Simulation summary

ZnO:Sr (P6₃mc) with [Sr] = 5.9×10²⁰ cm⁻³ (1.39% of Zn sites), periodic array of neutral dopants, at the undoped r2SCAN lattice, no spin-orbit coupling; TASK on r²SCAN geometries (remark: not checked against measurements); folding-corrected conduction band slope dE/dk relative to the undoped band's, at the energy one electron per dopant would fill up to: 1; retained spectral weight (unfolded conduction band, at the level for 1 electron/dopant): 97 %; Sr character of the conduction band at the Fermi level corresponding to one electron per dopant: 0.2 %; host CB weight on the substitution site before doping (at E_F for one electron per dopant): 0.7 %
rutile GeO2 (P42/mnm) with Hf/(Hf+Ge) = 6.25% (2.2×10²¹ cm⁻³), periodic array of neutral dopants, at the undoped r2SCAN lattice, no spin-orbit coupling; HSE06 on r²SCAN geometries (remark: not checked against measurements); folding-corrected conduction band slope dE/dk relative to the undoped band's, at the energy one electron per dopant would fill up to: 0.97; retained spectral weight (unfolded conduction band, at the level for 1 electron/dopant): 90 %; Hf character of the conduction band at the Fermi level corresponding to one electron per dopant: 1.4 %; host CB weight on the substitution site before doping (at E_F for one electron per dopant): 3.4 %
InP (F-43m) with Tl on 1.56% of the In sites (3.1×10²⁰ cm⁻³), periodic array of neutral dopants, at the undoped r2SCAN+rVV10 lattice, no spin-orbit coupling; r2SCAN meta-GGA (remark: not checked against measurements); folding-corrected conduction band slope dE/dk relative to the undoped band's, at the energy one electron per dopant would fill up to: 0.97; retained spectral weight (unfolded conduction band, at the level for 1 electron/dopant): 98 %; Tl character of the conduction band at the Fermi level corresponding to one electron per dopant: 6.4 %; host CB weight on the substitution site before doping (at E_F for one electron per dopant): 0.9 %
Si-doped BAs (F-43m, 6.25% of B sites substituted, 2.3×10²¹ cm⁻³), periodic array of neutral dopants, at the undoped r2SCAN lattice, no spin-orbit coupling; r2SCAN meta-GGA (remark: not checked against measurements); doped-to-undoped band velocity ratio at the Fermi surface, corrected for supercell band folding: 0.99; fraction of spectral weight remaining in the unfolded band at the Fermi surface (FS): 97 %; relative Si weight in the band's Fermi-surface states: 6.6 %; band weight on replaced host atom (undoped, at FS): 2.8 %
MgZnO2, Pmc2₁ phase, with 6.25% of Zn replaced by Mo (1.3 × 10^21 cm^-3), ordered alloy, periodic array of neutral dopants, at the undoped r2SCAN lattice, site symmetry 1, no spin-orbit coupling; r2SCAN meta-GGA (remark: not checked against measurements; another form is close in energy, and other methods may prefer it; dopant states pin the Fermi level, so the carrier count is an estimate); folding-corrected conduction band slope dE/dk relative to the undoped band's, at the energy one electron per dopant would fill up to: 0.87; retained spectral weight (unfolded conduction band, at the level for 1 electron/dopant): 83 %; Mo character of the conduction band at the Fermi level corresponding to one electron per dopant: 14 %; host CB weight on the substitution site before doping (at E_F for one electron per dopant): 1.9 %
InP (F-43m) with Pb on 1.56% of the In sites (3.1×10²⁰ cm⁻³), periodic array of neutral dopants, at the undoped r2SCAN+rVV10 lattice, no spin-orbit coupling; r2SCAN meta-GGA (remark: not checked against measurements); folding-corrected conduction band slope dE/dk relative to the undoped band's, at the energy one electron per dopant would fill up to: 0.99; retained spectral weight (unfolded conduction band, at the level for 1 electron/dopant): 89 %; Pb character of the conduction band at the Fermi level corresponding to one electron per dopant: 0.4 %; host CB weight on the substitution site before doping (at E_F for one electron per dopant): 0.9 %
Sn-doped GaP (F-43m, 6.25% of Ga sites substituted, 1.5×10²¹ cm⁻³), periodic array of neutral dopants, at the undoped r2SCAN lattice, no spin-orbit coupling; TASK on r²SCAN geometries (remark: not checked against measurements; the mass is rough, as the band is strongly mixed); doped-to-undoped band velocity ratio at the Fermi surface, corrected for supercell band folding: 0.97
Sb-doped InGaZnO4 (R3m, 25% of Zn sites substituted, 3.1×10²¹ cm⁻³), crystal with Ga and Zn in separate layers, periodic array of neutral dopants, at the undoped r2SCAN lattice, site symmetry 1, no spin-orbit coupling; TASK on r²SCAN geometries (remark: not checked against measurements; the host is distorted throughout the cell; another form is close in energy, and other methods may prefer it; its carriers are neither clearly free nor bound); folding-corrected conduction band slope dE/dk relative to the undoped band's, at the energy one electron per dopant would fill up to: 0.80; retained spectral weight (unfolded conduction band, at the level for 1 electron/dopant): 69 %; Sb character of the conduction band at the Fermi level corresponding to one electron per dopant: 10 %; host CB weight on the substitution site before doping (at E_F for one electron per dopant): 1.9 %
InGaZnO4 (R3m) with Sb on 4% of the In sites (4.9×10²⁰ cm⁻³), crystal with Ga and Zn in separate layers, periodic array of neutral dopants, at the undoped r2SCAN lattice, no spin-orbit coupling; LAK on r²SCAN geometries (remark: not checked against measurements); folding-corrected conduction band slope dE/dk relative to the undoped band's, at the energy one electron per dopant would fill up to: 0.95; retained spectral weight (unfolded conduction band, at the level for 1 electron/dopant): 82 %; Sb character of the conduction band at the Fermi level corresponding to one electron per dopant: 3.5 %; host CB weight on the substitution site before doping (at E_F for one electron per dopant): 1.1 %
hexagonal wurtzite CdSe (P6₃mc) containing 4.9×10²⁰ Ga per cm³ on Cd sites, 2.78% of them, periodic array of neutral dopants, at the undoped r2SCAN+rVV10 lattice, no spin-orbit coupling; TASK on r²SCAN geometries (remark: not checked against measurements; the mass is rough, as the band is strongly mixed); doped-to-undoped band velocity ratio at the Fermi surface, corrected for supercell band folding: 0.90
GaP (space group F-43m) doped with 7.7×10²⁰ cm⁻³ B occupying 3.12% of the Ga sublattice, periodic array of neutral dopants, at the undoped r2SCAN lattice, no spin-orbit coupling; r2SCAN meta-GGA (remark: not checked against measurements); folding-corrected conduction band slope dE/dk relative to the undoped band's, at the energy one electron per dopant would fill up to: 0.95; retained spectral weight (unfolded conduction band, at the level for 1 electron/dopant): 83 %; B character of the conduction band at the Fermi level corresponding to one electron per dopant: 3.0 %; host CB weight on the substitution site before doping (at E_F for one electron per dopant): 1.9 %
Ti-doped InGaZnO4 (R3m, 25% of Zn sites substituted, 3.1×10²¹ cm⁻³), crystal with Ga and Zn in separate layers, periodic array of neutral dopants, at the undoped r2SCAN lattice, site symmetry m, no spin-orbit coupling; HSE06 on r²SCAN geometries (remark: not checked against measurements; another form is close in energy, and other methods may prefer it); doped-to-undoped band velocity ratio at the Fermi surface, corrected for supercell band folding: 1.04; fraction of spectral weight remaining in the unfolded band at the Fermi surface (FS): 96 %; relative Ti weight in the band's Fermi-surface states: 1.7 %; band weight on replaced host atom (undoped, at FS): 2.0 %
Ge-doped 2H-MoSe2 (P63/mmc) with 2.08% of Se sites substituted (6.7×10²⁰ cm⁻³), bulk layered crystal, periodic array of neutral dopants, at the undoped r2SCAN+rVV10 lattice, no spin-orbit coupling; r²SCAN on r²SCAN+rVV10 geometries (remark: not checked against measurements); normalized valence-band group velocity (to the undoped band), corrected for dopant-superlattice folding, at the one-hole-per-dopant level: 0.79; retained spectral weight of the unfolded valence band at the energy corresponding to one hole per dopant: 69 %; percentage of valence-band character on Ge at the hole Fermi level for one hole per dopant: 2.3 %; replaced-atom fraction of the undoped host valence band at the level that one hole per dopant would reach: 0.5 %
Zn2SnO4 (P4122) with Zr on 25% of the Sn sites (3.1×10²¹ cm⁻³), periodic array of neutral dopants, at the undoped r2SCAN lattice, no spin-orbit coupling; LAK on r²SCAN geometries (remark: not checked against measurements); folding-corrected conduction band slope dE/dk relative to the undoped band's, at the energy one electron per dopant would fill up to: 1.02; retained spectral weight (unfolded conduction band, at the level for 1 electron/dopant): 87 %; Zr character of the conduction band at the Fermi level corresponding to one electron per dopant: 2.7 %; host CB weight on the substitution site before doping (at E_F for one electron per dopant): 5.7 %
germanium-doped Zn2SnO4 (P4122) (Ge on 6.25% of Sn sites, 7.7 × 10²⁰ Ge atoms per cm³), periodic array of neutral dopants, at the undoped r2SCAN lattice, no spin-orbit coupling; LAK on r²SCAN geometries (remark: not checked against measurements); folding-corrected conduction band slope dE/dk relative to the undoped band's, at the energy one electron per dopant would fill up to: 1; retained spectral weight (unfolded conduction band, at the level for 1 electron/dopant): 100 %; Ge character of the conduction band at the Fermi level corresponding to one electron per dopant: 1.2 %; host CB weight on the substitution site before doping (at E_F for one electron per dopant): 1.4 %
InP (space group F-43m) doped with 3.1×10²⁰ cm⁻³ As occupying 1.56% of the P sublattice, periodic array of neutral dopants, at the undoped r2SCAN+rVV10 lattice, no spin-orbit coupling; LAK on r²SCAN geometries (remark: not checked against measurements); folding-corrected conduction band slope dE/dk relative to the undoped band's, at the energy one electron per dopant would fill up to: 1; retained spectral weight (unfolded conduction band, at the level for 1 electron/dopant): 100 %; As character of the conduction band at the Fermi level corresponding to one electron per dopant: 0.5 %; host CB weight on the substitution site before doping (at E_F for one electron per dopant): 0.6 %